wurtzite Zn0.67Mg0.33O with Be on 4.17% of the cation sites, stress-free, one quasi-random Zn30Mg16Be2O48 cell by HSE06 hybrid DFT (remark: not checked against measurements) → electromechanical coupling coefficient k_t² 10.5 %